Calculated properties

CsTc(PO4)2 (R-3, rhombohedral) by DFT-r2SCAN -> magnetisation 0.12 T, spin polarisation at Fermi level 100 %
Na2CaVCl6 (R3) by r2SCAN+U -> magnetisation 0.14 T
In2VCl5 (Imm2, orthorhombic) by r2SCAN+U+rVV10 -> magnetisation 0.098 T
RbCu(CO3)2 (R-3) by DFT-r2SCAN -> magnetisation 0.18 T